DFT results

optB86b-vdW on r2SCAN geometries gives dissolved Pd in Ta2C (P-3m1) (rich limits set by the pure elements or spontaneous vacancies, ignoring other compounds) (remark: the same calculation in r2SCAN missed its lab check) an activation energy for Ta-vacancy-mediated diffusion at equilibrium under Ta-rich conditions, referenced to the most stable site of 7.71 eV and an equilibrium E_a for Ta-vacancy-assisted diffusion from the ground-state site, C-rich of 6.72 eV.